First-principles data

α-quartz silicon dioxide (space group P3₂21, no. 154), interstitial H atom neighboring a Mg-for-Si substitution, net spin 0 μB at charge +1 and 1 μB at charge 0, in a metastable form at charge 0 / DFT-r2SCAN (remark: it has rearranged away from the named sites; such energies were too low in their lab check) / photon energy of vertical emission on electron capture at charge +1, if radiative: 1.42 eV / vertical absorption energy for exciting a valence band electron to the defect at charge +1: 5.19 eV